Formula & Space group & System & Method & Remark & Calculated E$_{g}$ [eV] \\
\hline
C15 NbCr$_{2}$ & - & (111)-plane biaxial strain: +2% & r²SCAN & - & 0.00 \\
NiCu & P$\bar{6}$m2, No. 187 & -3% biaxial strain parallel to (0001), zero out-of-plane strain & PBEsol & doubtful & 0.00 \\